Computed values

When a Sc1 Si1(210) slab (Pnma, orthorhombic) (terminated by Si over Sc) is calculated with r²SCAN, the work function is 4.14 eV. When the Ga_Mg + Mg_Ga antisite pair in B2 Ga1 Ir5 Mg2 (P4/mbm, tetragonal) (charge: 0) is calculated with r²SCAN, the energy to exchange two nearby atoms is 1.79 eV. We ran r²SCAN on a dilute Mn solute in ZrSiSe (P4/nmm) (remark: it replaces Zr) and found that its heat of solution at saturation is 1.20 eV, its change of volume is -2.1 Å³ per solute atom and its solute moment is 3.9 μB. We ran r2SCAN+rVV10 with HSE06 band edges on a Vac$_\text{W}$ center in Mo1 Se4 W1 (Cmm2, orthorhombic) (in the growth that favours it most) and found that its formation energy with Fermi level at valence band top (charge +2) is 3.74 eV, its formation energy with Fermi level at valence band top (charge +1) is 3.54 eV, its formation energy with Fermi level at valence band top (charge 0) is 3.48 eV, its formation energy with Fermi level at valence band top (charge -1) is 4.01 eV, its formation energy with Fermi level at valence band top (charge -2) is 4.93 eV and its formation energy with Fermi level at valence band top (charge -3) is 6.18 eV. We ran r²SCAN on a self-localized hole in Pt1 Ru1 Sn2 Ta2 (I-42d, tetragonal) (remark: no self-trapped carrier was found) and found that its trapping energy is 0.00 eV. We ran r²SCAN on a Vac$_\text{N}^{0}$ center in N6 Ti1 Y5 (C2/m, monoclinic) (site 8j at 0.24 0.34 0.74, N-rich) and found that its defect formation energy is 3.82 eV. We ran r2SCAN+rVV10 with HSE06 band edges on Nd on Sr's site in Sr3AlAs3 (Cmce) (site 16g at 0.18 0.19 0.87) (remark: further charges may be stable) and found that its unpaired electrons outside 4f shells (charge +1) is 0.00 and its unpaired electrons outside 4f shells (charge 0) is 1. When a Vac$_\text{N}$ center in c-Hf$_{3}$N$_{4}$ is calculated with HSE06 (remark: further charges may be stable), the transition level above valence band (+3/+2) is 0.60 eV, the transition level below conduction band (+3/+2) is 1.35 eV, the transition level above valence band (+2/+1) is 0.88 eV, the transition level below conduction band (+2/+1) is 1.06 eV, the transition level above valence band (+1/0) is 1.95 eV and the transition level below conduction band (+1/0) is 0.00 eV.